Simulation summary

Compound & Space group & Theory & Shortest distance between two atoms [Å] \\
\hline
silicon carbide & Cm & DFT (PBE) & 1.534 \\
SnGeTe$_{2}$ & Cm & DFT (PBEsol) & 2.872 \\
TiIrO$_{4}$ & P2$_{1}$/c & DFT (PBEsol) & 1.976 \\
In$_{2}$GaAlP$_{4}$ & Cm & DFT (r2SCAN) & 2.357 \\
Si$_{2}$C$_{3}$ & C2/m & DFT (PBEsol) & 1.601 \\
La$_{2}$PtAuAl$_{6}$ & Cm & DFT (PBEsol) & 2.444 \\
MnCu$_{5}$ & P2/m & DFT (PBE) & 2.566 \\
KCu$_{3}$S$_{2}$ & C2/m & DFT (PBEsol) & 2.216 \\
ZrTiGe$_{2}$Si$_{2}$ & C2 & DFT (PBEsol) & 2.616 \\
VWSi$_{4}$ & C2/m & DFT (PBE) & 2.569 \\
CoPtSi$_{2}$ & P2$_{1}$ & DFT (PBEsol) & 2.307 \\
WMoGe$_{2}$Si$_{2}$ & C2/m & DFT (PBE) & 2.644 \\
Nb$_{2}$AsP & Pc & DFT (PBEsol) & 2.535 \\
MgCdZn$_{2}$S$_{4}$ & Cm & DFT (r2SCAN) & 2.316 \\
Ge$_{2}$SiN$_{4}$ & P2$_{1}$/m & DFT (PBE) & 1.739 \\
CSi$_{2}$N$_{4}$ & P2$_{1}$/m & DFT (PBEsol) & 1.434 \\
monoclinic hafnia & - & DFT (PBE) & 2.045 \\
α-sodium metavanadate & - & DFT (PBEsol) & 1.635 \\
Co$_{3}$Al$_{4}$ & C2/m & DFT (PBEsol) & 2.361 \\
FeTi$_{2}$S$_{4}$ & C2/m & DFT (PBEsol) & 2.256 \\
Fe5Ni2 & C2/m & DFT (PBEsol) & 2.414 \\
BaSrF$_{2}$I$_{2}$ & P2$_{1}$/m & DFT (PBEsol) & 2.376 \\
Li$_{3}$AlGa$_{2}$S$_{3}$Se$_{3}$ & Cm & DFT (r2SCAN) & 2.449 \\
CSi$_{7}$ & Cm & DFT (PBEsol) & 1.910 \\